| compound | space group | case | method | remark | result |
|---|---|---|---|---|---|
| triclinic BaTi6O13 | P-1, #2 | (100) facet | r2SCAN | - | E_surf 0.75 J/m2 |
| trigonal Pt2TiO6 | P-31m, #162 | (10-12) facet | r²SCAN+U | may be polar | E_surf 1.33 J/m2 |
| tetragonal Tl4CdNb2O8 | P-4, #81 | - | r2SCAN | - | calculated Kane energy at the minimum direct band gap 1.44 eV |
| tetragonal BaGa2Al2 | I4/mmm, #139 | - | r2SCAN | - | formation energy per atom -0.44 eV per atom |
| triclinic Cs5NiO2(O2)2 | P1, #1 | - | r²SCAN+U | - | Debye sound velocity 1.53 km s⁻¹; highest acoustic velocity v_max over all propagation directions 3.63 km s⁻¹; minimum acoustic velocity v_min over all propagation directions 0.87 km s⁻¹; longitudinal acoustic impedance of the polycrystalline aggregate 13.3 MRayl; Cahill minimum thermal conductivity κ_min at 300 K 0.37 W/m-K |
| cubic Gd3ScO6 | Ia-3, #206 | temperature: 300 | Boltzmann equation in PET-OMat, on a structure that the potential relaxed and DFT didn't | - | wave-like tunneling fraction of κL at 300 K from the Boltzmann transport equation with a machine learning potential 11.96 %; fraction of the scattering of heat-carrying phonons arising from four-phonon (4ph) processes at 300 K in a Boltzmann transport calculation with a machine learning interatomic potential (MLIP) 2.6 %; MLIP-BTE mean free path Λ50 at 50% thermal conductivity accumulation at 300 K 62.2 nm; a-axis lattice thermal conductivity at 300 K (BTE, machine-learned potential) 5.12 W/m-K; bb component of the lattice thermal conductivity tensor at 300 K (BTE with MLIP force constants) 5.12 W/m-K; lattice thermal conductivity along [001] at 300 K obtained by solving the BTE with MLIP force constants 5.12 W/m-K |
| tetragonal Ca3LaInO4 | I4mm, #107 | - | r²SCAN, for the best-conducting or the mean polarisation | - | interband onset energy (interband ε₂ = 1, best-conducting or average polarisation) 0.37 eV |
| orthorhombic YScGaSbO7 | Ima2, #46 | - | r2SCAN | - | magnetization M 0.00 μ_B/atom |
| orthorhombic GaTeCl | Pbca, #61 | - | HSE06+D3 | - | formation energy per atom -0.81 eV per atom |
| orthorhombic TlFeO3 | Pnma, #62 | - | r²SCAN+U | - | formation energy per atom -1.26 eV per atom |
| rhombohedral Ag3NSeO3 | R3c, #161 | - | HSE06 | - | calculated minimum direct energy gap 2.23 eV; density ρ 6.14 g/cc; ΔE vs. competing phases 334 meV/atom |
| AgBiO2 | R-3m | - | HSE06 with spin-orbit coupling | - | HSE06 spin splitting at the conduction band minimum 0.000 meV; energy gap Eg from the HSE06 hybrid functional with spin–orbit interaction 1.46 eV; spin splitting at the top of the valence band with the HSE06 hybrid functional 0.000 meV; VBM k-linear spin-splitting strength (HSE06+SOC) 0.00 eV Å; coefficient of the k-linear term in the conduction-band-edge spin splitting calculated with HSE06 0.00 eV Å; Eg^dir − Eg (HSE06+SOC) 1.41 eV |
| trigonal GaAl3As4 | P3m1, #156 | (01-16) facet | r2SCAN | - | E_surf 0.91 J/m2 |
| rhombohedral CdInSbTe | R3m, #160 | - | HSE06 | - | calculated bandgap energy 0.82 eV |
| triclinic Tl2Hg4AlCl9 | P1, #1 | - | HSEsol, of the electrons alone, at long wavelengths | - | birefringence δ 0.261; index of refraction 1.861 |
| tetragonal La5InS4 | I4/m, #87 | - | r2SCAN | - | resistivity ρ at 300 K 42.4 uOhm cm |